## CaZr(AsO₄)₂ [I-4m2, tetragonal]
r²SCAN results
Ca root mean square displacement (1D RMSD) at 298 K: 0.070 Å
Zr root mean square displacement (1D RMSD) at 298 K: 0.063 Å
As root mean square displacement (1D RMSD) at 298 K: 0.062 Å
O root mean square displacement (1D RMSD) at 298 K: 0.090 Å

## chromium disilicide [Fddd, orthorhombic]
r²SCAN results
Cr root mean square displacement (1D RMSD) at 298 K: 0.049 Å
Si root mean square displacement (1D RMSD) at 298 K: 0.060 Å

## BiSiF7 [P21]
r²SCAN results
frequency of the most intense Raman mode: 157 1/cm
area fraction of the most intense Raman line in per cent: 12
scattering efficiency of the strongest Raman line: 16 ×10⁻⁹ per cm per sr
Raman efficiency summed over all modes: 130 ×10⁻⁹ per cm per sr
average electronic dielectric constant: 2.42

## KCr₅S₈ [C2/m, monoclinic]
r²SCAN results
vibrational free energy at 50 K: 44 meV atom⁻¹
vibrational free energy at 100 K: 42 meV atom⁻¹
vibrational free energy at 200 K: 30 meV atom⁻¹
vibrational free energy at 298 K: 8 meV atom⁻¹
vibrational free energy at 600 K: -100 meV atom⁻¹
vibrational free energy at 1000 K: -302 meV atom⁻¹

## HfNiCuSi₂ [I-4m2, tetragonal]
r²SCAN results
phonon energy at which the cumulative resistivity at 77 K reaches 50% of its total: 14 meV

## RbVCl₃ [P6₃/mmc, hexagonal], at 300 K
r2SCAN+U+rVV10 results
a-axis lattice thermal conductivity: 0.46 W m⁻¹ K⁻¹
LTC along the b-axis: 0.46 W m⁻¹ K⁻¹
lattice thermal conductivity along [001]: 2.9 W m⁻¹ K⁻¹

## strontium tungstate [P4/nbm, tetragonal]
r²SCAN results
pressure coefficient of the highest-frequency mode: 2.4 cm-1/GPa
Grüneisen parameter γ_i of the highest-wavenumber mode: 0.18
minimum phonon Gruneisen parameter with a low-frequency cutoff of 50 cm-1: -2.6
elastic bulk modulus: 69 GPa
lab value: SrWO4 (I41/a): bulk modulus = 64 GPa

## Cs2NaAl3F12 [R-3m], electrons
r2SCAN+SOC results
300 K Seebeck coefficient when doped to 1e+18 carriers per cubic centimeter: -403 uV/K
300 K Seebeck coefficient when doped to 1e+19 carriers per cubic centimeter: -212 uV/K
300 K Seebeck coefficient when doped to 1e+20 carriers per cubic centimeter: -68 uV/K

## Li₄(O₂)₉ [P2₁/c, monoclinic]
r²SCAN results
remark: without LO-TO splitting
highest phonon wavenumber at q = 0 (without LO–TO splitting): 1566 1/cm

## Ca2CuO2Br2 [I4/mmm], at 300 K
r2SCAN+rVV10 results
median heat-carrier speed in the least thermally conductive direction: 1.0 km s⁻¹
median lifetime of heat-carrying phonons along the direction of lowest thermal conductivity: 8.2 ps

## chalcopyrite magnesium germanium phosphide
r²SCAN results
fixed-lattice dE_CBM/dT at room temperature: -0.21 meV/K
CBM ZPR (fixed lattice): -40 meV
CBM renormalization at room temperature without thermal expansion: -82 meV

## CaYAgTe₃ [Pnma, orthorhombic], at 300 K
r2SCAN+rVV10 results
phononic part of the thermal conductivity: 1.3 W m⁻¹ K⁻¹
phonon thermal conductivity of the isotopically pure crystal: 1.3 W m⁻¹ K⁻¹
lattice thermal conductivity at a grain size of 100 nm: 0.92 W m⁻¹ K⁻¹
thermal diffusivity α (lattice only): 0.98 mm²/s
C_V per unit volume: 1.36 MJ/(m³ K)
anharmonic linewidth/frequency (heat-capacity-weighted, %): 3.5

## low-temperature argyrodite Li₆AsS₅I
r²SCAN results
low-frequency dielectric constant: 7.7

## Cd₄BeS₅ [I-4, tetragonal], holes
r2SCAN+SOC results
600 K Seebeck coefficient when doped to 1e+18 carriers per cubic centimeter: 708 uV/K
600 K Seebeck coefficient when doped to 1e+19 carriers per cubic centimeter: 510 uV/K
600 K Seebeck coefficient when doped to 1e+20 carriers per cubic centimeter: 315 uV/K
600 K Seebeck coefficient when doped to 1e+21 carriers per cubic centimeter: 135 uV/K

## wolframite-type scandium niobate [P2/c, monoclinic]
r²SCAN results
strongest infrared line wavenumber: 600 1/cm
intensity of the strongest IR band: 1386 km/mol
infrared intensity sum: 9169 km/mol
maximum polar LO phonon wavenumber: 850 1/cm

## AgCu₂NbSe₄ [P-42m, tetragonal], electrons
HSE06+SOC results
900 K Seebeck coefficient when doped to 1e+18 carriers per cubic centimeter: -698 uV/K
900 K Seebeck coefficient when doped to 1e+19 carriers per cubic centimeter: -501 uV/K
900 K Seebeck coefficient when doped to 1e+20 carriers per cubic centimeter: -308 uV/K
900 K Seebeck coefficient when doped to 1e+21 carriers per cubic centimeter: -140 uV/K